Simulation summary

Task: estimate the PBEsol on HSE06 geometries result for the model's 10 Si atoms bonded to two O and two Si in the Si in a stack of HfO<sub>2</sub>-on-SiO<sub>2</sub> dielectric stack on the (001) surface of silicon (remark: atoms' shifts narrowly missed their lab check; one small model of the interface; the frozen core made Si's shifts 12% too large in test molecules).
Answer: mean initial-state Si 2p binding-energy shift (relative to the mean line inside the Si) 0.92 eV, lowest initial-state Si 2p binding-energy shift (relative to the mean line inside the Si) 0.68 eV and highest initial-state Si 2p binding-energy shift (relative to the mean line inside the Si) 1.19 eV

Q: What does HSE give for Ga<sub>3</sub>Rh (Cmcm, #63) (r2SCAN-relaxed structure, a < c < b)?
A: The ballistic conductance per area (across the (111) plane) is 0.423 ×10¹⁵ S/m².

Task: estimate the a collision-limit estimate on r²SCAN-D4//PBE0-D3(BJ) with Lindemann falloff result for the gas-phase reaction NHNH → NHN + H (remark: not checked against measurements).
Answer: log10 of an upper bound on the rate constant in s⁻¹ (300 °C, in 100 Pa of N2) -11.8

Q: What does r²SCAN+rVV10 give for the band of the Si-H stretch of SiH bonded to three Ge (mixed with the Si-H stretch of SiH bonded to two Ge and Si; one mode per cell) at the reacting site before the step Si-H* + Hf(NMe2)4 → Si-Hf(NMe2)3* + HNMe2 on Si0.5Ge0.5(100)-(2×1), with one H on each dimer atom (1.2 nm² cell) (remark: one random arrangement of the alloy)?
A: The mean length of the stretching bonds is 1.492 Å, the Cartesian force constant between the bond's two atoms (along the bond) is 16.3 eV/Å² and the share of the named motion in the band is 53 %.